Calculated properties

According to r²SCAN+rVV10, Na/Nb co-doped BaTiO$_{3}$ perovskite (2 Na replacing Ba and 2 Nb replacing Ti per 8 f.u.) (one quasirandom arrangement, vanishing stress tensor, sp. gr. Cm) (remark: not checked against measurements) has a share of O in the valence band edge of 0.99, a share of Ti in the conduction band edge of 0.73, a share of Nb in the conduction band edge of 0.20 and a share of O in the conduction band edge of 0.06.